compound, system, method, remark, result
reaction Ru(cymene)(chd)* → Ru(cyclo[C(C(CH3)2)CHCHC(CH3)CHCH])(chd)* + H* on Ru(0001) precovered with 0.6 cymene per nm², "1.59 nm² cell, chd: 1,3-cyclohexadiene, cymene: p-cymene", harmonic transition-state theory on r²SCAN+rVV10//rev-vdW-DF2, "the same calculation in rev-vdW-DF2 missed its lab check on clean surfaces' barriers; may be too fast, as any rise to the separated fragments isn't counted", log10 of the forward rate coefficient in s⁻¹ at 200 °C 11.3; log10 of the forward rate coefficient in s⁻¹ at 300 °C 11.6; log10 of the forward rate coefficient in s⁻¹ at 400 °C 11.9
surface reaction Al(CH3CH(CH2)CH3)3I(ads) → Al(CH3CH(CH2)CH3)3(ads) + I(ads) on Al3Ti(110) with Al termination, -, harmonic transition-state theory on RPBE//rev-vdW-DF2, no saddle was found on the path, "log10 of the forward rate coefficient in s⁻¹ at 200 °C 10.2; log10 of the forward rate coefficient in s⁻¹ at 300 °C 10.7; log10 of the forward rate coefficient in s⁻¹ at 400 °C 11.1; lg(k_rev/s⁻¹) at 300 °C, site-normalised, unit coverages 13.1"
the reaction Mo(NH)F6* → MoF6* + NH* on Mo/N-terminated β-Mo2N(001), -, harmonic transition-state theory on rev-vdW-DF2, this method missed its lab check on barriers, "log10 of the forward rate coefficient in s⁻¹ at 200 °C 8.1; log10 of the forward rate coefficient in s⁻¹ at 300 °C 8.7; log10 of the forward rate coefficient in s⁻¹ at 400 °C 9.2; lg(k_rev/s⁻¹) at 300 °C, site-normalised, unit coverages -1.1"
"*HCO → *CO + *H on t-MoSi2(112) (tetragonal phase, Si-terminated)", -, harmonic transition-state theory on optB88-vdW//rev-vdW-DF2, the same calculation in rev-vdW-DF2 missed its lab check on barriers, "log10 of the forward rate coefficient in s⁻¹ at 200 °C 3.7; log10 of the forward rate coefficient in s⁻¹ at 300 °C 5.6; log10 of the forward rate coefficient in s⁻¹ at 400 °C 7.0; lg(k_rev/s⁻¹) at 300 °C, site-normalised, unit coverages 5.0"
cyclo[CH(SiI2)CHCHCHCH](ads) → Cp(ads) + SiI2(ads) on the Si-terminated (111) surface of C54-TiSi2, -, harmonic transition-state theory on rev-vdW-DF2, this method missed its lab check on barriers, log10 of the forward rate coefficient in s⁻¹ at 200 °C 8.8; log10 of the forward rate coefficient in s⁻¹ at 300 °C 9.5; log10 of the forward rate coefficient in s⁻¹ at 400 °C 10.0
"loss of one H atom from adsorbed CH3CH2OH to the Mo(110) surface, leaving CH3CH2O* and H*", -, harmonic transition-state theory on RPBE//rev-vdW-DF2, -, "log10 of the forward rate coefficient in s⁻¹ at 200 °C 11.5; log10 of the forward rate coefficient in s⁻¹ at 300 °C 11.7; log10 of the forward rate coefficient in s⁻¹ at 400 °C 11.9; lg(k_rev/s⁻¹) at 300 °C, site-normalised, unit coverages -1.1; log10 of the fraction of gas-phase collisions with the surface that lead to reaction at 300 °C -4.2"
reaction MoCl5* + Si* → MoCl4* + SiCl* on Si-terminated Mo5Si3(110), -, harmonic transition-state theory on optB88-vdW//rev-vdW-DF2, the same calculation in rev-vdW-DF2 missed its lab check on barriers; further bonds break past the saddle, "log10 of the forward rate coefficient in s⁻¹ per surface site at 200 °C, for unit coverages of the reactants 1.8; log10 of the forward rate coefficient in s⁻¹ per surface site at 300 °C, for unit coverages of the reactants 3.8; log10 of the forward rate coefficient in s⁻¹ per surface site at 400 °C, for unit coverages of the reactants 5.2"
conversion of cyclo[CCHCHCHCHCH]* to cyclo[CCCHCHCHCH]* + H* over Si-terminated t-WSi2(112) (t = tetragonal), -, harmonic transition-state theory on RPBE//rev-vdW-DF2, -, "log10 of the forward rate coefficient in s⁻¹ at 200 °C -6.7; log10 of the forward rate coefficient in s⁻¹ at 300 °C -3.3; log10 of the forward rate coefficient in s⁻¹ at 400 °C -1.0; lg(k_rev/s⁻¹) at 300 °C, site-normalised, unit coverages -0.1"
the reaction chain-C6* → 2 CCC* on Ir(211), chain-C6: a chain of bare carbon atoms, harmonic transition-state theory on r²SCAN+rVV10//rev-vdW-DF2, the same calculation in rev-vdW-DF2 missed its lab check on barriers; a much lower path may exist, "log10 of the forward rate coefficient in s⁻¹ at 200 °C -8.1; log10 of the forward rate coefficient in s⁻¹ at 300 °C -4.2; log10 of the forward rate coefficient in s⁻¹ at 400 °C -1.4; lg(k_rev/s⁻¹) at 300 °C, site-normalised, unit coverages -7.6"
the reaction AlH3(N(CH3)3)* → AlH3* + N(CH3)3* on Cu(111), -, harmonic transition-state theory on optB88-vdW//rev-vdW-DF2, the same calculation in rev-vdW-DF2 missed its lab check on barriers; it probably has a faster way to split, "log10 of the forward rate coefficient in s⁻¹ at 200 °C 6.3; log10 of the forward rate coefficient in s⁻¹ at 300 °C 7.5; log10 of the forward rate coefficient in s⁻¹ at 400 °C 8.4; lg(k_rev/s⁻¹) at 300 °C, site-normalised, unit coverages 10.2; log10 of the fraction of gas-phase collisions with the surface that lead to reaction at 300 °C 0.0"
Hacac* → acac* + H* on the Rh(211) surface, "Hacac: acetylacetone (enol), acac: acetylacetonate", harmonic transition-state theory on optB88-vdW//rev-vdW-DF2, the same calculation in rev-vdW-DF2 missed its lab check on barriers, "log10 of the forward rate coefficient in s⁻¹ at 200 °C 7.0; log10 of the forward rate coefficient in s⁻¹ at 300 °C 8.1; log10 of the forward rate coefficient in s⁻¹ at 400 °C 8.8; lg(k_rev/s⁻¹) at 300 °C, site-normalised, unit coverages 4.1; log10 of the fraction of gas-phase collisions with the surface that lead to reaction at 300 °C 0.0"
the reaction SiCH3* → CH3* + Si* on Si-terminated NbSi2(10-12), -, harmonic transition-state theory on rev-vdW-DF2, this method missed its lab check on barriers; the surface itself rearranges, "log10 of the forward rate coefficient in s⁻¹ at 200 °C -5.0; log10 of the forward rate coefficient in s⁻¹ at 300 °C -1.9; log10 of the forward rate coefficient in s⁻¹ at 400 °C 0.2; lg(k_rev/s⁻¹) at 300 °C, site-normalised, unit coverages 0.8"
reaction H2O* + O* → 2 OH* on Al-terminated θ-CuAl2(001), -, harmonic transition-state theory on r²SCAN+rVV10//rev-vdW-DF2, the same calculation in rev-vdW-DF2 missed its lab check on barriers, "log10 of the forward rate coefficient in s⁻¹ per surface site at 200 °C, for unit coverages of the reactants 12.7; log10 of the forward rate coefficient in s⁻¹ per surface site at 300 °C, for unit coverages of the reactants 12.7; log10 of the forward rate coefficient in s⁻¹ per surface site at 400 °C, for unit coverages of the reactants 12.7; lg(k_rev/s⁻¹) at 300 °C, site-normalised, unit coverages 8.1"
H loss from CH3CH* to give CH3C* and H* on the Si-terminated (210) facet of HfSi (axis convention b < c < a), -, harmonic transition-state theory on RPBE//rev-vdW-DF2, -, "log10 of the forward rate coefficient in s⁻¹ at 200 °C 2.6; log10 of the forward rate coefficient in s⁻¹ at 300 °C 4.5; log10 of the forward rate coefficient in s⁻¹ at 400 °C 5.8; lg(k_rev/s⁻¹) at 300 °C, site-normalised, unit coverages 7.2"
reaction Ta(HN(CH3)2)(N(CH3)2)4N* → Ta(N(CH3)2)4N* + HN(CH3)2* on N-terminated ε-TaN(10-11), -, harmonic transition-state theory on optB88-vdW//rev-vdW-DF2, the same calculation in rev-vdW-DF2 missed its lab check on barriers, "log10 of the forward rate coefficient in s⁻¹ at 200 °C 9.7; log10 of the forward rate coefficient in s⁻¹ at 300 °C 10.1; log10 of the forward rate coefficient in s⁻¹ at 400 °C 10.4; lg(k_rev/s⁻¹) at 300 °C, site-normalised, unit coverages -14.4"
reaction Hf(HN(CH3)2)(N(CH3)2)N* → Hf(N(CH3)2)N* + HN(CH3)2* on Hf/N-terminated HfN(100), -, harmonic transition-state theory on RPBE//rev-vdW-DF2, the program warned about an electronic state, "log10 of the forward rate coefficient in s⁻¹ at 200 °C 0.3; log10 of the forward rate coefficient in s⁻¹ at 300 °C 2.3; log10 of the forward rate coefficient in s⁻¹ at 400 °C 3.7; lg(k_rev/s⁻¹) at 300 °C, site-normalised, unit coverages 7.8"